{"formula": "4H-SiC", "case": "B_C-F_C complex, 4H polytype, charge +2, Cs symmetry, atom: the defect's B, with 4 Si as neighbours", "xc": "DFT (r2SCAN)", "largest principal self-force constant with all other atoms frozen [eV/Å²]": 32.2, "middle eigenvalue of the on-site force-constant matrix with all other atoms held fixed [eV/Å²]": 27.9, "minimum principal value of the onsite force-constant tensor Φ_ii (all other atoms clamped) [eV/Å²]": 18.7}
{"formula": "α-quartz SiO2", "sg": "P3_221", "case": "C_Si-N_O complex, charge -1, C1 symmetry, atom: the defect's C, with 1 N and 3 O as neighbours", "xc": "DFT (r2SCAN)", "remark": "the structure may be metastable in r2SCAN", "largest principal self-force constant with all other atoms frozen [eV/Å²]": 51.0, "middle eigenvalue of the on-site force-constant matrix with all other atoms held fixed [eV/Å²]": 27.9, "minimum principal value of the onsite force-constant tensor Φ_ii (all other atoms clamped) [eV/Å²]": 20.8}
{"formula": "m-HfO2", "case": "C_O-H_i complex, charge +1, at a 3-fold site of O, C1 symmetry, atom: the defect's H, with 1 C and 1 Hf as neighbours", "xc": "DFT (r2SCAN)", "largest principal self-force constant with all other atoms frozen [eV/Å²]": 34.1, "middle eigenvalue of the on-site force-constant matrix with all other atoms held fixed [eV/Å²]": 6.35, "minimum principal value of the onsite force-constant tensor Φ_ii (all other atoms clamped) [eV/Å²]": 1.78, "decrease in harmonic zero-point energy on replacing hydrogen with deuterium [meV]": 89}
{"formula": "sapphire (Al2O3)", "case": "C_Al-C_O complex, charge -1, C1 symmetry, atom: one of the defect's two C, with 1 C and 2 O as neighbours", "xc": "DFT (r2SCAN)", "largest principal self-force constant with all other atoms frozen [eV/Å²]": 65.8, "middle eigenvalue of the on-site force-constant matrix with all other atoms held fixed [eV/Å²]": 25.7, "minimum principal value of the onsite force-constant tensor Φ_ii (all other atoms clamped) [eV/Å²]": 19.9}
{"formula": "diamond cubic Si", "sg": "Fd-3m", "case": "C_Si-Te_Si complex, charge +1, C3v symmetry, atom: the defect's C, with 3 Si as neighbours", "xc": "DFT (r2SCAN)", "largest principal self-force constant with all other atoms frozen [eV/Å²]": 18.5, "middle eigenvalue of the on-site force-constant matrix with all other atoms held fixed [eV/Å²]": 18.2, "minimum principal value of the onsite force-constant tensor Φ_ii (all other atoms clamped) [eV/Å²]": 5.15}
{"formula": "beta-Si3N4", "sg": "P6_3/m", "case": "Al_Si-C_Si complex, charge 0, C1 symmetry, atom: the defect's C, with 3 N as neighbours", "xc": "DFT (r2SCAN)", "largest principal self-force constant with all other atoms frozen [eV/Å²]": 55.6, "middle eigenvalue of the on-site force-constant matrix with all other atoms held fixed [eV/Å²]": 47.8, "minimum principal value of the onsite force-constant tensor Φ_ii (all other atoms clamped) [eV/Å²]": 17.2}